HfO$_2$ (Pbcn, SG 60) with holmium at 6.25% of cation sites, charge neutrality being kept by oxygen vacancies at 1.56% of oxygen sites, stress-free, one quasi-random Hf30Ho2O63 cell / r2SCAN+rVV10 / mean q$_B$(Ho): 2.21 e / mean q$_B$(Hf): 2.73 e / mean q$_B$(O): -1.37 e